Compound	Space group	System	Functional	Remark	Surface energy [J/m2]
ZrY2N3(10-10) slab	P-3m1, trigonal	thickness t = 11.6 Å	hybrid DFT (HSE06)	doubtful: it includes the strain energy of another functional's geometry	2.27
ordered Rb0.5Na2.5As(010) slab	Immm, orthorhombic	thickness t = 13.4 Å	DFT (r2SCAN)	-	0.29